{"formula": "WMoSe2S2", "sg": "P-6m2", "case": "(10-15) surface", "xc": "r²SCAN+rVV10", "remark": "may be polar", "γ_surf [J m-2]": 1.13}
{"formula": "Zn2Mg4As2Te3(11-23) slab", "sg": "P6_3/mmc", "xc": "r²SCAN+rVV10", "remark": "perhaps lowered by a distortion", "γ_surf [J m-2]": 0.71}
{"formula": "Mg2SeS(100) slab", "sg": "P-4m2", "xc": "r²SCAN", "γ_surf [J m-2]": 0.60}
{"formula": "RhAs11S12Br12(1-10) slab", "sg": "P1", "xc": "r²SCAN+rVV10", "γ_surf [J m-2]": 0.27}
{"formula": "Si16C15O", "sg": "Pm", "case": "(100) surface", "xc": "r²SCAN", "γ_surf [J m-2]": 1.98}
{"formula": "Os3CoSi6(102) slab", "sg": "P-4c2", "xc": "r²SCAN", "γ_surf [J m-2]": 1.62}
{"formula": "Ca(HSO4)2", "sg": "P-1", "case": "(012) surface", "xc": "r²SCAN+rVV10", "γ_surf [J m-2]": 0.29}
{"formula": "GeF2(101) slab", "sg": "P2_12_12_1", "xc": "r²SCAN+rVV10", "γ_surf [J m-2]": 0.21}
{"formula": "Si2O9P2(010) slab", "sg": "P1", "xc": "r²SCAN+rVV10", "γ_surf [J m-2]": 0.78}
{"formula": "TcTiSb(311) slab", "sg": "F-43m", "xc": "r²SCAN", "γ_surf [J m-2]": 0.63}
{"formula": "Cu3PSe4(111) slab", "sg": "I-42m", "xc": "r²SCAN", "remark": "may be polar", "γ_surf [J m-2]": 0.37}
{"formula": "Rh5Cu3Ga11", "sg": "R3m", "case": "(01-12) surface", "xc": "r²SCAN", "γ_surf [J m-2]": 1.28}
{"formula": "Sr3CaO8(201) slab", "sg": "P4/mmm", "xc": "r²SCAN", "remark": "perhaps lowered by a distortion", "γ_surf [J m-2]": 1.06}
{"formula": "Li2PdSn", "sg": "F-43m", "case": "(331) surface", "xc": "r²SCAN", "γ_surf [J m-2]": 0.87}
{"formula": "TiRe", "sg": "Pm-3m", "case": "(110) surface", "xc": "r²SCAN", "γ_surf [J m-2]": 2.92}
{"formula": "CdIn2GeN4", "sg": "I-42m", "case": "(103) surface", "xc": "r²SCAN+rVV10", "γ_surf [J m-2]": 1.77}
{"formula": "Al6MgNaTe10(10-1) slab", "sg": "P1", "xc": "r²SCAN+rVV10", "γ_surf [J m-2]": 0.32}
{"formula": "ZnBeP4(110) slab", "sg": "P4_3", "xc": "r²SCAN", "γ_surf [J m-2]": 0.94}
{"formula": "TaCuO3(10-11) slab", "sg": "R-3c", "xc": "r²SCAN+rVV10", "γ_surf [J m-2]": 1.21}
{"formula": "La2Te2O7(111) slab", "sg": "Fd-3m", "xc": "r²SCAN", "remark": "perhaps lowered by a distortion", "γ_surf [J m-2]": 0.26}
{"formula": "GaSiSe(11-26) slab", "sg": "P6_3mc", "xc": "r²SCAN+D4", "γ_surf [J m-2]": 0.99}
{"formula": "CuAs2O4", "sg": "P42/mbc", "case": "(310) surface", "xc": "r²SCAN+U+rVV10", "γ_surf [J m-2]": 0.37}
{"formula": "NbNaTe2(10-14) slab", "sg": "P6_3/mmc", "xc": "r²SCAN+rVV10", "γ_surf [J m-2]": 0.65}
{"formula": "InBiSe3(01-18) slab", "sg": "R3m", "xc": "r²SCAN", "γ_surf [J m-2]": 0.26}